Compound & Space group & Functional & Result \\
\hline
La5Sc4In4 & I4/m & DFT-r2SCAN & site moments (Sc) 0.50 μB; site moments (In) -0.05 μB \\
Ni15MnGe4 & No. 123 & DFT-r2SCAN & site moments (Mn) 3.60 μB \\
SrAg3F12 & R-3c & DFT-r2SCAN & site moments (Ag) 0.06 μB \\
MnFeO4B & No. 62 & r²SCAN+U & site moments (Mn) 4.13 μB; site moments (Fe) -3.97 μB \\
EuSiN2 & No. 122 & DFT-r2SCAN & site moments (Eu) 6.75 μB; site moments (N) -0.04 μB \\
PuS3 & No. 11 & r²SCAN+rVV10 & site moments (Pu) 4.08 μB \\
Ga3Co4Ge & No. 146 & DFT-r2SCAN & site moments (Ga) -0.04 μB; site moments (Ge) -0.03 μB \\
MoAm2N4 & No. 70 & DFT-r2SCAN & site moments (Am) 5.43 μB; site moments (Mo) 0.09 μB; site moments (N) -0.11 μB \\
InTi3 & No. 221 & DFT-r2SCAN & site moments (Ti) 1.25 μB; site moments (In) -0.07 μB \\
Sc4FeCo & P4/mmm & DFT-r2SCAN & site moments (Fe) 2.18 μB; site moments (Co) 1.40 μB \\
Y4CoRh & C2/c & DFT-r2SCAN & site moments (Co) -1.12 μB; site moments (Rh) 0.06 μB \\
LaIr2Ga9 & P6/mmm & DFT-r2SCAN & site moments (La) 0.10 μB \\
FeCu2Br6 & No. 15 & r²SCAN+U+rVV10 & site moments (Cu) 0.31 μB \\
RuCoMn14 & No. 65 & DFT-r2SCAN & site moments (Co) 1.73 μB; site moments (Ru) 0.41 μB \\
NaNpO4H2 & No. 19 & r²SCAN+U & site moments (Np) 1.63 μB \\
EuNpP2O8 & No. 2 & r²SCAN+U & site moments (Eu) 6.29 μB; site moments (Np) 3.20 μB \\